| Crystal | System | Theory | Remark | Result |
|---|---|---|---|---|
| organosilicate glass (SiCOH) with CH3/Si = 1 (Si22C22O33H66 model) | reaction Si-O + H2S → Si-SH + H-O of one molecule with one Si-O bond, at one 1.63 Å bond picked for a low transition state, with the attacked Si bonded to 3 O and 1 C, and the leaving O to 2 Si at an angle of 132° to the bond, with the molecule beside it, before it reacts | r2SCAN+rVV10 | the glass is a bond-switching model | distance between the attacked Si and the leaving O 1.64 Å; r(Si_attacked–S_molecule) 3.97 Å; S–H distance (S from the molecule, H the transferred atom) 1.35 Å; leaving O–transferred H separation 2.12 Å |
| normal-density amorphous SiO2 generated by bond switching | reaction Si-O + HCl → Si-Cl + H-O of one molecule with one Si-O bond, at one 1.62 Å bond picked as typical, with the attacked Si bonded to 4 O, and the leaving O to 2 Si at an angle of 127° to the bond, in the product | r2SCAN+rVV10 | the glass is a bond-switching model | distance between the attacked Si and the leaving O 4.02 Å; r(Si_attacked–Cl_molecule) 2.06 Å; Cl–H distance (Cl from the molecule, H the transferred atom) 2.41 Å; leaving O–transferred H separation 0.96 Å |